Simulation summary

ωB97X-D3(BJ) predicts that gaseous WCl5(OH2) (name: aquapentachlorotungsten) has a largest ∠Cl–W–O of 178 degrees. ωB97X-D3(BJ) gives gaseous WOCl4(OMe2)⁻ (doublet, anion of: tetrachloro(dimethyl ether)oxotungsten) a largest ∠Cl–W–O of 100 degrees and an O–W–O valence angle of 179 degrees.